With r2SCAN, we obtain for an α-In2Se3-type monolayer of GaInS3 (S-Ga-S-In-S from the bottom) (AbCaB (6-fold/6-fold, centred middle anion) vs. polar phase with 4-fold metal at bottom, variable cell) (remark: not checked against measurements) a ΔE relative to the polar phase of 528.73 meV per 5-atom cell. Calculations on α-In2Se3-type monolayer Ga2Se2Te (Se-Ga-Te-Ga-Se, bottom to top) (octahedral cations and centred inner anion in AbCaB order, at the ferroelectric lattice) with LDA (remark: not checked against measurements; rough, as the gap is nearly or fully closed; the gap closes away from the polar form, so it's sensitive to the k-mesh; the polar form is unstable) yield a ΔE relative to the polar phase of 25.14 meV per 5-atom cell. With r²SCAN+rVV10, we obtain for an α-In2Se3-type monolayer of AlGaSe3 (Se-Al-Se-Ga-Se from the bottom) (switched polar state on its own relaxed lattice, vs. the polar state with its 4-fold metal below) (remark: not checked against measurements) a ΔE relative to the polar phase of -333.29 meV per 5-atom cell. With r²SCAN+rVV10, we obtain for 1L-In2Te3 (α-In2Se3 type) (in a form with sixfold metals and the middle anion off-centre, on its own relaxed lattice) (remark: not checked against measurements) a ΔE relative to the polar phase of 29.10 meV per 5-atom cell. Calculations on monolayer In2SeTe2 in the α-In2Se3 structure with atomic sequence Se–In–Te–In–Te from bottom to top (AbBaC polar variant, separately relaxed lattice constant, reference polar form with tetrahedral metal at the bottom) with PBEsol (remark: not checked against measurements; rough, as the gap is nearly or fully closed; the gap closes away from the polar form, so it's sensitive to the k-mesh) yield a ΔE relative to the polar phase of 5.90 meV per 5-atom cell. With PBEsol, we obtain for α-In2Se3-type monolayer Al2SeTe2 (Te-Al-Se-Al-Te, bottom to top) (in a form with sixfold metals and the middle anion off-centre, on the polar form's lattice) (remark: not checked against measurements; the gap closes away from the polar form, so it's sensitive to the k-mesh) a ΔE relative to the polar phase of 169.51 meV per 5-atom cell. With r2SCAN, we obtain for α-In2Se3-type monolayer Al2Se2Te (Se-Al-Te-Al-Se, bottom to top) (in a form with sixfold metals and the middle anion off-centre, on the polar form's lattice) (remark: not checked against measurements) a ΔE relative to the polar phase of 48.64 meV per 5-atom cell.